Calculated properties

Within r²SCAN, Ba2AlOsO6 (space group Fm-3m, cubic) is found to have a calculated density of 7.88 g/cm³, an E_compound − E_competing phases of 15 meV atom⁻¹ and a cohesive energy of 5.83 eV atom⁻¹.

Within r²SCAN+U, brownmillerite Ca2Cr2O5 is found to have a calculated density of 3.98 g/cm³.